Simulation summary

Crystal  Space group  Method  Calculated density [g/cm³]  Energy relative to competing phases [meV/atom]  Crystal binding energy relative to isolated atoms [eV atom⁻¹]  Density of states at the Fermi energy [per eV per atom]
Bi3SbAs2  Cm  r2SCAN meta-GGA  8.19  12  2.53  0.017